Calculated properties

rock-salt indium(III) phosphide (Fm$\bar{3}$m); PBE+SOC; density of electronic states g(E) within roughly 0.2 eV on either side of the Fermi level 0.556 states/eV per atom; average band velocity magnitude at E$_{F}$ 7.041 10⁵ m/s
BaFe2S4 (I4/m), (100) surface, 7.3 Å film; DFT-LDA (remark: doubtful); density of electronic states g(E) within roughly 0.2 eV on either side of the Fermi level 0.927 states/eV per atom